DFT results

Within transition-state theory on optB88-vdW//r²SCAN+rVV10, the reaction O-[C3H9Si]* + MoO2Br2 → O-MoO2Br* + [C3H9Si]Br at a full inhibitor layer of (dimethylamino)trimethylsilane (bound by SiMe3(NMe2) + H* → SiC3H9* + C2H7N; 2.8 per nm²), less one molecule per cell, on amorphous SiO2 with 4.1 OH per nm² (1.45 nm² cell, gas at 10 Pa) (remark: not checked against measurements; one patch of a glass that a learned potential made; the slab has a lower form; with estimated vibrations) is found to have a log10[k(400 °C)/s⁻¹] for the adsorbed precursor state reacting of 0.5.